First-principles data

When MnNiP in P-62m ((0001)-plane biaxial strain: -1.6%) is calculated with PBE+rVV10L, the DOS within ~0.2 eV of EF is 0.564 states/eV per atom, the degree of spin polarisation around EF is -54.13 % and the maximum site-projected spin moment is 2.367 μ_B. When WGe in P-6m2 is calculated with WC+SOC, the DOS within ~0.2 eV of EF is 0.287 states/eV per atom and the mean carrier speed at the Fermi energy is 4.621 10⁵ m/s.